Calculated properties

* trigonal MgInVCl6 (P312), point defect v(Cl)^{0}, 27-atom cell, μi = μi(pure element): GGA-PBEsol formation enthalpy 2.31 eV
* rhombohedral IrNi3Si4 (R3), point defect V(Ir)^{0}, 32-atom cell, μi = μi(pure element): HSE (remark: doubtful: it includes the strain energy of another functional's geometry) formation enthalpy 2.61 eV
* orthorhombic ScPtZn (Cmcm), point defect Zn(i)^{0}, 36-atom cell, μi = μi(pure element): MACE-MPA-0 (machine-learned potential) formation enthalpy 1.13 eV
* In4N2PAs (P-42m), neutral In vacancy, 32-atom cell, from the pure elements: PET-OMAD-S+D3(BJ) (machine-learned potential) formation enthalpy 2.93 eV
* hexagonal lutetium oxyselenide (P6_3/mmc), point defect V(Se)^{0}, 30-atom cell, μi = μi(pure element): SevenNet-0 (machine-learned potential) formation enthalpy 2.97 eV
* WMoS2Te2, point defect S(Te)^{0} (next to 2 Mo and 1 W) in a sheet, 36-atom cell, μi = μi(pure element): r²SCAN formation enthalpy -1.48 eV
* orthorhombic Ag14GaSn (Amm2), point defect V(Ag)^{0} (site 1 of 7), 32-atom cell, μi = μi(pure element): HSE (remark: doubtful: it includes the strain energy of another functional's geometry) formation enthalpy 0.92 eV
* tetragonal TiNbMo2Al12 (I4/mmm), point defect V(Mo)^{0}, 32-atom cell, μi = μi(pure element): r²SCAN formation enthalpy 1.72 eV
* monoclinic In2Ga3AlAs6 (P2), point defect V(In)^{0}, 24-atom cell, μi = μi(pure element): optB86b-vdW (remark: doubtful: it includes the strain energy of another functional's geometry) formation enthalpy 2.83 eV
* orthorhombic AgBiSBr2 (Cmcm), point defect Bi(Ag)^{0}, 30-atom cell, μi = μi(pure element): rVV10 (remark: doubtful) formation enthalpy 0.98 eV
* trigonal Ta2Sn2S7Se (P3m1), point defect Ta(Sn)^{0} (site 2 of 2), 48-atom cell, μi = μi(pure element): SevenNet-l3i5 (machine-learned potential) (remark: doubtful: it includes the strain energy of another functional's geometry) formation enthalpy -2.22 eV
* Ag3Cu2Al5 (Cm), neutral Al vacancy (next to 4 Ag, 6 Al and 2 Cu), 30-atom cell, from the pure elements: HSE (remark: doubtful: it includes the strain energy of another functional's geometry) formation enthalpy 0.18 eV
* monoclinic In3Ga3As4Sb2 (Pm), point defect V(In)^{0} (site 3 of 3), 24-atom cell, μi = μi(pure element): BEEF-vdW (remark: doubtful) formation enthalpy 1.86 eV
* cubic WGa4 (Im-3m), point defect Ga(i)^{0}, 25-atom host supercell, W-rich regime: GGA-PBEsol formation enthalpy 0.57 eV
* Hf2Zr4TiN7 (Cm), neutral N vacancy (site 4 of 7), 42-atom cell, from the pure elements: PET-OMat-S (machine-learned potential) formation enthalpy 2.87 eV
* tetragonal TaPt12Al3 (P4/mmm), point defect V(Al)^{0} (site 2 of 2), 32-atom cell, μi = μi(pure element): TM (remark: doubtful: it includes the strain energy of another functional's geometry) formation enthalpy 3.87 eV